Computed values

r²SCAN+rVV10 run on MoAl5 in R-3c, Ni substituting for Al (next to 9 Al and 3 Mo), 1 in 40 (remark: doubtful) finished: substitution energy = -0.20 eV
r2SCAN run on Al4Ga3AgCa2 in C222, substitutional silicon on the gallium site (4-fold site), 1 in 9 finished: substitution energy = 0.39 eV
PBEsol run on PtCu3 in Pm-3m, Sb substituting for Cu, 1 in 24 finished: substitution energy = -0.43 eV
PBEsol run on Ga3In3N2As4 in Cm, substitutional phosphorus on the nitrogen site, 1 in 6 finished: substitution energy = -0.59 eV
r²SCAN+SOC run on Ti2CuSb3 in P-4m2, substitutional tin on the antimony site (5-fold site), 1 in 12 (remark: doubtful: it includes the strain energy of another functional's geometry) finished: substitution energy = 0.69 eV
HSE06+D3(BJ) run on NbSe2 in P63/mmc, Bi substituting for Se (site 2 of 2), 1 in 32 (remark: doubtful: the cells may differ in a second way, such as a distortion that only some of them made, so their differences needn't come from the stated change) finished: substitution energy = 1.83 eV
PBEsol run on Mo7V in P4/mmm, substitutional tungsten on the molybdenum site (site 2 of 4), 1 in 28 finished: substitution energy = -0.02 eV
LDA run on anti-ThCr2Si2-type BiLa2O2, substitutional sodium on the lanthanum site, 1 in 10 finished: substitution energy = 4.24 eV
PBEsol run on Zn2Cd2SeTe3 in P-4m2, substitutional chlorine on the tellurium site (next to 2 Cd and 2 Zn), 1 in 12 finished: substitution energy = 0.37 eV
r2SCAN run on Sr-åkermanite (Sr2MgSi2O7) in P-421m, La substituting for Sr, 1 in 8 finished: substitution energy = 1.53 eV
r2SCAN run on VNb5 in C2/m, substitutional molybdenum on the niobium site (site 3 of 3), 1 in 20 (remark: doubtful: it includes the strain energy of another functional's geometry) finished: substitution energy = -0.29 eV
r2SCAN run on Zr3SiN in Cmcm, substitutional indium on the silicon site, 1 in 6 finished: substitution energy = 1.75 eV
PET-OMAD-S (machine-learned potential) run on CuRhZrMg in F-43m, substitutional scandium on the zirconium site, 1 in 8 finished: substitution energy = -0.22 eV
MACE-MPA-0 (machine-learned potential) run on L10 CoPt in P4/mmm, Be substituting for Pt, 1 in 16 finished: substitution energy = 0.02 eV
SevenNet-l3i5 (machine-learned potential) run on HfCoSi in Pnma, Au substituting for Co, 1 in 8 finished: substitution energy = 1.29 eV
r²SCAN+SOC run on Al9WNbTi in Cm, substitutional hafnium on the niobium site, 1 in 5 (remark: doubtful: it includes the strain energy of another functional's geometry) finished: substitution energy = 0.32 eV
PBEsol run on CrIr in P-6m2, Rh substituting for Ir, 1 in 18 finished: substitution energy = 0.22 eV
r²SCAN+D3(BJ) run on tetragonal SrHfO3 in I4/mcm, V substituting for Sr, 1 in 8 (remark: doubtful: the cell's symmetry or starting geometry may have kept it from a lower structure) finished: substitution energy = 4.92 eV
vdW-DF run on AuLaS2 in Pc, substitutional arsenic on the sulfur site (next to 2 Au), 1 in 16 (remark: doubtful: it includes the strain energy of another functional's geometry) finished: substitution energy = 1.96 eV
MACE-MPA-0 (machine-learned potential) run on ScRu2RhGa4 in R-3m, Si substituting for Ga (next to 6 Ga, 3 Rh, 4 Ru and 1 Sc), 1 in 16 finished: substitution energy = -0.17 eV
PBEsol run on Co2YP2 in P4/nmm, substitutional ruthenium on the cobalt site (4-fold site), 1 in 16 finished: substitution energy = -0.08 eV
r²SCAN+rVV10 run on Pt8Mg in I4/mmm, substitutional nickel on the platinum site (next to 1 Mg and 11 Pt), 1 in 24 (remark: doubtful: it includes the strain energy of another functional's geometry) finished: substitution energy = 0.30 eV
r2SCAN run on V5Ti in C2/m, substitutional zirconium on the titanium site, 1 in 4 finished: substitution energy = 0.59 eV
PBEsol run on In4Cu2AuNi5 in P3m1, substitutional silver on the copper site (next to 3 Au, 5 In and 6 Ni), 1 in 6 finished: substitution energy = 0.16 eV
mBEEF run on Cd4Mg2SSe5 in Pm, substitutional antimony on the selenium site (site 1 of 5), 1 in 10 (remark: doubtful: it includes the strain energy of another functional's geometry) finished: substitution energy = 3.00 eV
SevenNet-l3i5 (machine-learned potential) run on Sr3SeTe2 in C2/m, substitutional phosphorus on the selenium site, 1 in 5 finished: substitution energy = 2.07 eV
PBEsol run on Hf4C2SbTe in P-6m2, substitutional nitrogen on the carbon site, 1 in 8 finished: substitution energy = -1.22 eV
LDA run on β-tellurium trioxide, substitutional titanium on the tellurium site, 1 in 8 (remark: doubtful: it includes the strain energy of another functional's geometry) finished: substitution energy = -2.25 eV
PBEsol run on AgP2VS6, substitutional antimony on the phosphorus site in a sheet, 1 in 4 (remark: not the ground state) finished: substitution energy = 1.47 eV
r²SCAN+D3(BJ) run on PdTa2S6 in C2/m, substitutional tellurium on the sulfur site (site 2 of 3), 1 in 18 finished: substitution energy = 1.24 eV
r2SCAN run on ordered Cd0.625Hg0.375S in P3m1, substitutional iodine on the sulfur site (site 3 of 8), 1 in 24 finished: substitution energy = 0.61 eV
MACE-MPA-0 (machine-learned potential) run on L12 InAg3, substitutional aluminum on the silver site, 1 in 24 finished: substitution energy = 0.18 eV